Calculated properties

transition-state theory on ωB97M-V//r²SCAN+rVV10 with a CCSD(T) cluster correction run on H-passivated Si(111), reaction GeCl2(g) + H* → GeHCl2* (insertion in a surface bond) at a surface Si atom, surface cell area 1.15 nm² (remark: not checked against measurements) finished: log10 k (s⁻¹) for barrier crossing from the adsorbed state, 800 °C = 6.8, log10 k (s⁻¹) for barrier crossing from the adsorbed state, 1000 °C = 7.6
transition-state theory on r²SCAN+rVV10 run on amorphous SiO2 with 4.1 OH per nm², reaction O-H* + O-Si(nPr)(OMe)2* → (O)2Si(nPr)(OMe)* + MeOH (later ligand exchange; following O-H* + Si(nPr)(OMe)3 → O-Si(nPr)(OMe)2* + MeOH; the grafted Si is bonded to one O of the surface), 1.45 nm² cell (remark: this method missed its lab check on barriers; one patch of a glass that a learned potential made) finished: log₁₀ of the first-order rate constant for barrier crossing at 100 °C, in s⁻¹ = -3.1, log₁₀ of the first-order rate constant for barrier crossing at 200 °C, in s⁻¹ = -0.1, log₁₀ of the first-order rate constant for barrier crossing at 300 °C, in s⁻¹ = 1.8, log₁₀ of the first-order rate constant for barrier crossing at 400 °C, in s⁻¹ = 3.2
transition-state theory on HSE06-D3(BJ)//r²SCAN+rVV10 run on non-crystalline Si3N4 with surface concentrations [NH2] = 4.3 nm⁻² and [NH] = 4.3 nm⁻², etch step (*N)3SiF + HCl(g) → (*N)2SiClF + *NH (HCl breaking the Si-N back bond), central Si with r(Si–F) = 1.61 Å and r(Si–N) = 1.74, 1.74, 1.75 Å before reaction, scissile bond 1.74 Å, A_cell = 1.16 nm² (remark: r2SCAN+rVV10 missed its lab check on barriers; a higher saddle may lie on the way; a proton is already shared or passed in the adsorbed state; its edge-sharing tetrahedra may be unusually reactive; one patch of a glass that a learned potential made; one site of one small amorphous model; the saddle covers only a later part of the step; the surface is metastable, as it has a lower form) finished: log₁₀ of the surface reaction rate constant k (s⁻¹) from the adsorbed state at 25 °C = -27.3, log₁₀ of the surface reaction rate constant k (s⁻¹) from the adsorbed state at 250 °C = -10.1, log₁₀ of the surface reaction rate constant k (s⁻¹) from the adsorbed state at 600 °C = -1.0
transition-state theory on rev-vdW-DF2//r²SCAN+rVV10 run on Ge(111), with one Br on each top Ge atom, etch step (*Ge)3GeBr + H2O(g) + H2O(g) → (*Ge)3Ge(OH) + HBr(g) + H2O(g) (H2O replacing Br, with a second H2O as the proton's relay), 1.25 nm² cell (remark: r2SCAN+rVV10 missed its lab check on barriers; a higher saddle may lie on the way) finished: log10 k (k in s⁻¹) at 25 °C, starting from the adsorbed state = -11.2, log10 k (k in s⁻¹) at 250 °C, starting from the adsorbed state = -2.9, log10 k (k in s⁻¹) at 600 °C, starting from the adsorbed state = 1.3
transition-state theory on HSE06-D3(BJ)//r²SCAN+rVV10 run on (001)-(2×1) surface of Si with a Ge surface layer one atom thick, clean away from the reaction site, reaction SiHCl2* → SiCl2* + H* (decomposition of an adsorbed fragment; the group's H moves to a surface Ge atom that is two bonds from its site) at the two atoms of one dimer (Ge-SiHCl2 and Ge-H), surface cell area 2.36 nm² (remark: r2SCAN+rVV10 missed its lab check on barriers; a bare dimer is flat rather than buckled in some state; a lower path may exist; a spin crossing wasn't calculated; its electronic state is in doubt; the reference surface relaxed to a lower form) finished: log₁₀ of the first-order rate constant for barrier crossing at 400 °C, in s⁻¹ = 3.8, log₁₀ of the first-order rate constant for barrier crossing at 600 °C, in s⁻¹ = 5.9, log₁₀ of the first-order rate constant for barrier crossing at 800 °C, in s⁻¹ = 7.3, log₁₀ of the first-order rate constant for barrier crossing at 1000 °C, in s⁻¹ = 8.3
transition-state theory on HSE06-D3(BJ)//r²SCAN+rVV10 run on hydroxylated monoclinic HfO2(-111), with 2.3 terminal OH and 2.3 bridging OH per nm², reaction Cr(CO)6 → Cr(CO)5* + CO (neutral ligand's displacement), 1.31 nm² cell (remark: not checked against measurements; a more strongly bound state lies off this path; the barrier may be largely the molecule's release from another site) finished: log10 k (s⁻¹) for barrier crossing from the adsorbed state, 100 °C = -6.9, log10 k (s⁻¹) for barrier crossing from the adsorbed state, 200 °C = -2.5, log10 k (s⁻¹) for barrier crossing from the adsorbed state, 300 °C = 0.4, log10 k (s⁻¹) for barrier crossing from the adsorbed state, 400 °C = 2.4